Simulation summary

Crystal & Symmetry & Method & Result \\
\hline
CaPtSn & P-62m, #189 & DFT (r2SCAN) & closest Pt–Sn contact distance 2.80 angstrom; closest Ca–Pt contact distance 3.02 angstrom \\
SrGdAgSe$_2$S & Cmcm, #63 & r²SCAN+rVV10 & mean atomic volume 24.5 A^3/atom \\
KBrCl$_3$ & P1, #1 & r²SCAN+rVV10 & energy separation ΔE to the next valence band 0.03 eV \\
Ba2PtF6 & Cmce & DFT (r2SCAN) & K$_0$ 61 GPa \\
C$_3$H$_2$O$_4$ & P4$_1$2$_1$2, #92 & r²SCAN+rVV10 & m$_e$* (∥ ab) 12 m0; electron effective mass along the c axis 14 m0 \\
VPO$_4$·H$_2$O & C2/c, #15 & r²SCAN+U & formation energy from the elements -2.11 eV atom⁻¹ \\
C$_{16}$H$_{13}$NO$_3$S & P-1, #2 & r²SCAN+rVV10 & S quadrupolar coupling constant C$_Q$ (absolute value) 13.8 MHz; highest zero-field quadrupole resonance frequency of the S nuclei 6.92 MHz \\
La$_3$Ni$_2$Zn$_2$ & C2/m, #12 & DFT (r2SCAN) & mean La Bader volume 25.3 Å³; mean Ni Bader volume 18.9 Å³; mean Zn Bader volume 25.7 Å³ \\